formula & space group & theory & remark & minimum optical phonon frequency ω_min at the Γ point (imaginary modes negative) [cm-1] \\
\hline
Nb3V3Pt2 & R32 & MACE-MPA-0 (machine-learned potential) & - & 67.51 \\
Ge2SbTe4 & No. 12 & DFT (PBEsol) & - & 42.18 \\
Ti4GeC2Bi & P-6m2 & PET-OMat-S (machine-learned potential) & - & 66.46 \\
TaMn5Al4 & No. 123 & DFT (PBEsol) & - & 79.93 \\
Mn2CoNi & No. 119 & DFT (PBEsol) & doubtful & 206.7 \\
Sc2TiAs3 & No. 139 & DFT (PBEsol) & - & 93.14 \\
PdNiAuIn2 & No. 156 & DFT (PBEsol) & - & 47.76 \\
ordered Hg0.5Zn0.5S0.5Se0.5 & No. 6 & PET-MAD-S 1.6 (machine-learned potential) & - & 15.69 \\
BaAg2InSn & Imm2 & PET-MAD-S 1.6 (machine-learned potential) & - & 43.79 \\
KCrSeTe & No. 160 & DFT (PBEsol) & - & 95.21 \\
YAgAl & P-6m2 & MACE-MPA-0 (machine-learned potential) & - & 55.47 \\
Ni2VP3 & No. 26 & MACE-MPA-0 (machine-learned potential) & - & 82.28 \\
Mg3Y4Bi & No. 166 & PET-OMAD-S (machine-learned potential) & - & 66.64 \\
ZrTa2Nb3 & No. 123 & PET-OMAD-S (machine-learned potential) & - & 49.85 \\
VGe2O6 & No. 15 & DFT (PBEsol) & - & 62.94 \\
TaNb2W8 & No. 12 & PET-MAD-S 1.6 (machine-learned potential) & - & 99.55 \\